## Sr3CaO4 [Pm-3m]
LDA results
calculated smallest valence-to-conduction band gap at the same k-point: 3.172 eV